Calculated properties

At the r2SCAN meta-GGA level, S diffusion along the Σ3 (112)[1-10] symmetric tilt grain boundary in fcc Rh (remark: this method missed its lab check) shows an E_segr vs the solute in its ground-state site in bulk Rh (<0 = bound) of -1.24 eV.